am-InGaZnO4, O atom (bonded to 1 In, 2 Ga and 1 Zn; 2.70 Å from the defect) at an O vacancy (charge 0; the missing O was bonded to 1 In, 1 Ga and 1 Zn; nearest metals Zn at 1.6 Å, Ga at 1.9 Å, In at 1.9 Å, Ga at 2.6 Å and Ga at 3.0 Å) by HSE06 on r²SCAN geometries (remark: such values missed their lab check; a learned potential made the glass) → ¹⁷O quadrupolar coupling constant C_Q -3.94 MHz